DFT results

We ran transition-state theory on r2SCAN+rVV10 on butanethiol adsorbed on NH/TiN(111) (1 ML, adsorbed at the next-layer N sites) (0.93 nm² cell) (remark: not checked against measurements) and found that its Arrhenius parameter Ea of molecular desorption at 250 °C is 0.50 eV, its log10 of the pre-exponential for desorption of the adsorbed molecule without reaction, in s⁻¹, at 250 °C is 17.2, its decadic logarithm of the molecular desorption rate constant in s⁻¹ at 150 °C is 11.2, its decadic logarithm of the molecular desorption rate constant in s⁻¹ at 250 °C is 12.4 and its decadic logarithm of the molecular desorption rate constant in s⁻¹ at 350 °C is 13.1.
We ran rev-vdW-DF2 on CHCHCHCHCHCH2CHC adsorbed on Al-terminated θ-CuAl2(001) and found that its minimum adsorbate–surface C–Al distance is 1.99 Å and its longest C–C bond in the adsorbed species is 1.54 Å.
When a Hf atom (bonded to 4 Cl, and to 2 N of the surface) of intact adsorbed HfCl4 on a-Si3N4 with 4.3 NH2/nm² and 4.3 NH/nm² (coverage 0.86 per nm²) is calculated with HSE06 ΔSCF on r2SCAN+rVV10 geometries (remark: not checked against measurements; one small patch, and a learned potential made the glass; the surface is metastable, as it has a lower form; less sure, as electrons probably drifted into a level that the hole pulls down; less sure for a transition metal in a compound), the shift in Hf 4f7/2 core ionisation energy relative to hafnium attached to 4 Cl in HfCl4 gas is -3.05 eV.
When the reaction Hf(NMe2)4 → Hf(NMe2)3* + NMe2* (Hf(NMe2)4 = tetrakis(dimethylamido)hafnium) on bare W(110) (1.13 nm² cell) is calculated with rev-vdW-DF2//r2SCAN+rVV10 (remark: not checked against measurements), the energy of the adsorbed products relative to the separated reactants is -3.63 eV.
When solid Hf2(dmap)2(OiPr)6 (molecular crystal, space group P-1, 2 formula units per primitive cell, hypothetical packing copied from the Zr analogue, an ordered model of a disordered crystal) is calculated with rev-vdW-DF2, the D_calc is 1.666 g/cc.
When an ordered monolayer of the silanetriol C6H3F5O3Si (O-H* + R-Si(OH)3 → O-Si(OH)2R* + H2O, R = pentafluorophenyl) on α-cristobalite SiO2(101) with 4.9 single silanols per nm² (2.45 molecules per nm², 1 per cell) is calculated with BEEF-vdW on rev-vdW-DF2 geometries (remark: this kind of calculation missed its lab check; such changes were mostly too negative; the silanes aren't cross-linked), the WF shift vs. uncoated substrate (flat-band vacuum-level step) is 0.62 eV.
When the reaction 1/2 F2(g) → F(surface) on F/Mo(100) with 7.6 F atoms nm⁻² adsorbed on the originally clean surface (0.79 nm² cell) is calculated with r2SCAN+rVV10 (remark: this method missed its lab check; r2SCAN+rVV10's magnetism here may be an artefact), the mean ΔE_rxn from zero up to this coverage is -4.60 eV and the ΔEr averaged over the coverage interval starting at 5.1 nm⁻² and ending at this coverage is -4.63 eV.
We ran detailed balance with unit sticking on RPBE//rev-vdW-DF2 on BH2F/Rh(211) (remark: the same calculation in rev-vdW-DF2 missed its lab check on binding energies; some starts fell apart, so it may be short-lived) and found that its log10(kd/s⁻¹) for desorption at 200 °C is -0.5, its log10(kd/s⁻¹) for desorption at 300 °C is 2.4 and its log10(kd/s⁻¹) for desorption at 400 °C is 4.4.